formula & system & functional & remark & O-Al bond length (min) [Å] & longest O–Al bond length [Å] & H-bond distance as acceptor, measured to the H on the donor O [Å] \\
\hline
OH-terminated amorphous Al2O3 (7.2 OH nm⁻²) & surface O atom (bonded to 3 Al; accepting an H bond from O; 2.9 Å below the adsorbate-free surface's top heavy atom) beside reacted CF3COOH (split into C2F3O2 (on Al) and H (on O)), surface coverage 0.90 nm⁻² & r2SCAN+rVV10 & one small patch, and a learned potential made the glass; the surface is metastable, as it has a lower form; other products may be lower & 1.81 & 1.90 & 1.61 \\